Calculated properties

compound, symmetry, functional, volume [Å³/atom]
Sr16AuTi6TaO32, P4/mmm, r2SCAN meta-GGA, 14
ScHfMo3C5, Pmn21, r2SCAN meta-GGA, 11
CuGaSi2O6, C2/c, r2SCAN meta-GGA, 14
NaFe7Co16Sn7P, F-43m, r2SCAN meta-GGA, 13